DFT results

| formula | space group | case | theory | remark | result |
|---|---|---|---|---|---|
| clean (10-10) surface of AlN | - | F atom (bonded to Al of the surface; the lower in binding energy of 2 such) of reacted MoF6 (split into F4Mo (on Al and N) and 2 × F (on Al)), at a coverage of 1.08/nm² | r2SCAN on r2SCAN+rVV10 geometries | other products may be lower | Q_Bader of F (ground state) -0.87 e; net Bader charge of the core-ionized fluorine atom, core-hole charge included -0.01 e; number of electrons gained by the adsorbate on core-hole formation from Bader analysis, which overestimates the charge transfer 0.09 |
| pristine Al(111) | - | F atom (bonded to Mo; F-Mo 1.86 Å; one of 2 alike) of intact adsorbed MoF6, at a coverage of 0.91/nm² | r2SCAN on r2SCAN+rVV10 geometries | at best metastable, as a reacted form is lower | Q_Bader of F (ground state) -0.61 e |
| bare wurtzite ZnO(10-10) | - | F atom (bonded to Zn of the surface) of reacted NF3 (split into FN (on O) and 2 × F (on Zn)), coverage 0.75 per nm² | r2SCAN on r2SCAN+rVV10 geometries | other products may be lower | Q_Bader of F (ground state) -0.68 e |
| fluorinated (-111) surface of monoclinic HfO2 with 18.3 F atoms per nm² | - | F atom (bonded to Mo; F-Mo 1.81 Å) of intact adsorbed MoF6, at a coverage of 0.76/nm² | r2SCAN on r2SCAN+rVV10 geometries | the surface is metastable, as it has a lower form; a bond of the surface opens | Q_Bader of F (ground state) -0.51 e |
| TiN(111) slab capped by a complete layer of NH in place of the next N plane | - | F atom (in F4S, which has no bond to the surface; bonded to S; accepting an H bond from N; one of 2 alike) of reacted SF6 (split into F4S (with no bond to the surface) and 2 × F (on Ti)), at a coverage of 1.08/nm² | r2SCAN on r2SCAN+rVV10 geometries | an idealized termination; other products may be lower | Q_Bader of F (ground state) -0.66 e; initial-state ΔBE(F 1s) range across like atoms (max − min) 0.84 eV |
| fluorite calcium fluoride | - | nearest-neighbor Y_Ca–V_Ca pair, defect charge of -1 | r²SCAN | - | Bader effective charge of an individual F atom at a distance of 1.4 Å from the defect center -0.81 e; Bader effective charge of an individual F atom at a distance of 1.5 Å from the defect center -0.81 e; q_Bader(F) averaged over 4 atoms 3.0 Å from the defect center -0.84 e; q_Bader(F) averaged over 4 atoms 3.2 Å from the defect center -0.83 e; q_Bader(F) averaged over 2 atoms 4.0 Å from the defect center -0.84 e; Bader effective charge of an individual Ca atom at a distance of 4.2 Å from the defect center 1.69 e |
| IrSi | Pnma | F trapped at a vacancy of Ir, F next to 1 Si and 1 Ir | r²SCAN | - | Bader charge on F -0.86 e; V_Bader(F) 10.1 Å^3 |
| Ge(100)-(2×1), with one SH and one H on each dimer, and every SH on the same side of the row | - | F atom (in F5W; bonded to W; F-W 1.89 Å) of the adsorbed product of the step S-H* + WF6 → S-WF5* + HF, coverage 0.78 per nm² | r2SCAN on r2SCAN+rVV10 geometries | the product may have lower forms; less sure, as electrons probably drifted into a level that the hole pulls down | net Bader charge of the core-ionized fluorine atom, core-hole charge included 0.03 e; number of electrons gained by the adsorbate on core-hole formation from Bader analysis, which overestimates the charge transfer 0.55 |
| bare In0.5Ga0.5As(110) | - | F atom (in F2N; bonded to N; one of 2 alike) of reacted NF3 (split into F2N (on As) and F (on Ga and In)), coverage 0.69 per nm² | r2SCAN on r2SCAN+rVV10 geometries | the alloy is an ordered stand-in; other products may be lower; less sure, as electrons probably drifted into a level that the hole pulls down | net Bader charge of the core-ionized fluorine atom, core-hole charge included 0.16 e; number of electrons gained by the adsorbate on core-hole formation from Bader analysis, which overestimates the charge transfer 0.48 |